| Crystal | Symmetry | System | Theory | Specific surface energy [J m⁻²] |
|---|---|---|---|---|
| NiAuSn2 | P-3m1 | (11-20) surface, no spin | LDA | 1.21 |